triclinic MoSe₄Br (space group P1̄)
functional: r2SCAN+rVV10
Bader volume averaged over Mo sites: 13.0 Å³
Bader volume averaged over Se sites: 26.4 Å³
Bader volume averaged over Br sites: 33.8 Å³